formula	symmetry	system	theory	total spin population on the B atoms [electrons]	total spin population on the O atoms [electrons]	total spin population on the P atoms [electrons]	total spin population on the Si atoms [electrons]
alpha-quartz silica	#154	P–B defect pair (P<sub>Si</sub>–B<sub>Si</sub>), spin-1/2 center with charge +1 and roughly C1 symmetry	PBEsol on HSE06 geometries	-0.01	1.01	0.00	0.00